Computed values

crystal, space group, theory, volume of the MLFF-optimized structure without DFT optimization [A^3/atom], MLFF formation energy E_form of the MLFF-optimised structure without DFT re-optimisation [eV per atom], "energy relative to competing phases from a machine-learning potential, on a geometry optimized with the potential but not with DFT [meV atom⁻¹]"
Ba3LaSe3I, Pm-3m, "a learned potential, on a structure that the potential relaxed and DFT didn't", 33.93, -2.015, 158
ScTa2S6, P-31m, "a learned potential, on a structure that the potential relaxed and DFT didn't", 20.10, -1.366, 50
BaCuSbTe, Pnma, "a learned potential, on a structure that the potential relaxed and DFT didn't", 28.41, -0.914, 152
Ti2V2W2Cd, I4/mmm, "a learned potential, on a structure that the potential relaxed and DFT didn't", 15.92, -0.018, 60
Na3SrO, P4/nmm, "a learned potential, on a structure that the potential relaxed and DFT didn't", 28.25, -1.188, 44